DFT results

Crystal, Symmetry, System, Functional, Remark, Result
LaLuCu2O2Se2, P4mm, +1% biaxial strain in the (100) plane, MACE-MPA-0 (machine-learned potential), -, energy difference ΔE with respect to the unstrained lattice 1.382 meV per atom; mean biaxial stress (tension positive) 1.258 GPa
MoTa7, "Cmmm, no. 65", "(010)-plane biaxial strain: -2.4%, cell clamped out of plane", PET-OMat-S (machine-learned potential), -, energy difference ΔE with respect to the unstrained lattice 27.76 meV per atom; mean biaxial stress (tension positive) -10.95 GPa
orthorhombic FeS2, -, "biaxial ε_∥ = +0.75%, (001) plane", WC, -, energy difference ΔE with respect to the unstrained lattice 1.516 meV per atom; mean biaxial stress (tension positive) 2.718 GPa
γ-InSe, "R3m, no. 160", shear strain of +2.25% between the [1-100] and [11-20] directions, r2SCAN+rVV10, -, energy difference ΔE with respect to the unstrained lattice 1.110 meV per atom; shear component of the stress tensor 0.536 GPa
SC16 AsGa, "Pa-3, no. 205", [001] axis strained uniaxially by +1%, GFN1-xTB (tight binding), -, energy difference ΔE with respect to the unstrained lattice 0.602 meV per atom; uniaxial tensile stress (negative in compression) 0.844 GPa
PdSe2, "Pbca, no. 61", "[100] axis strained by +2%, remaining dimensions unchanged", optB86b-vdW, -, energy difference ΔE with respect to the unstrained lattice 2.707 meV per atom; uniaxial tensile stress (negative in compression) 2.135 GPa
Br6Cs2HgSn, "R-3, no. 148", "(0001)-plane biaxial strain: +3.6%, cell clamped out of plane", vdW-DF, -, energy difference ΔE with respect to the unstrained lattice 17.58 meV per atom; mean biaxial stress (tension positive) 1.875 GPa
hexagonal Si2Y, -, [1-100] axis strained uniaxially by +2.4%, PBEsol, doubtful, energy difference ΔE with respect to the unstrained lattice -4.074 meV per atom
alpha-C3Mg2, -, "biaxial ε_∥ = -3.6%, (001) plane", BEEF-vdW, -, energy difference ΔE with respect to the unstrained lattice 20.50 meV per atom; mean biaxial stress (tension positive) -6.922 GPa
polar orthorhombic HfO2, "Pca21, no. 29", [001] axis strained uniaxially by -4.5%, vdW-DF3-opt2, -, energy difference ΔE with respect to the unstrained lattice 22.93 meV per atom; uniaxial tensile stress (negative in compression) -13.54 GPa
ordered GaP0.6Sb0.4, "R3m, no. 160", [11-20] axis strained uniaxially by +1.6%, r2SCAN, -, energy difference ΔE with respect to the unstrained lattice 1.972 meV per atom; uniaxial tensile stress (negative in compression) 1.677 GPa
beta-cristobalite O2Si, "I-42d, no. 122", shear strain of +2.4% between the [110] and [001] directions, MS-B86bl, -, energy difference ΔE with respect to the unstrained lattice 0.685 meV per atom; shear component of the stress tensor 0.715 GPa